First-principles data

Within HSE06 on r²SCAN+rVV10 geometries, a perovskite superlattice with CaTiO3 and CaZrO3 layered parallel to the (111) plane (period of 3 + 1 cation planes, relaxed to zero stress) (remark: not checked against measurements) is found to have an energy relative to 0.75 perovskite CaTiO3 + 0.25 perovskite CaZrO3 of 55.9 meV per formula unit.